DFT results

## bare monoclinic ZrO2(-111), surface Zr atom (bonded to 6 O, and to Cl of the adsorbate; 1.4 Å below the adsorbate-free surface's top heavy atom) beside intact adsorbed SiMe3Cl, coverage 0.75 per nm²
r2SCAN on r2SCAN+rVV10 geometries results
remark: at best metastable, as a reacted form is lower
atoms-in-molecules (AIM) charge on Zr in the ground state: 2.63 e
atoms-in-molecules (AIM) charge on Zr with the core vacancy present and its charge counted: 2.66 e

## HfZrO4 (hafnium zirconate) (Pc), H_{i}-V_{Hf} pair, polar orthorhombic phase, Hf and Zr in alternate (001) planes, charge -3, atom: Zr with 7 O at 1.94 to 2.28 Å, 3.4 Å from the defect
r2SCAN results
QTAIM atomic charge of Zr in the ground state: 2.63 e
shift in the QTAIM atomic charge of Zr from its value in the defect-free crystal: -0.04 e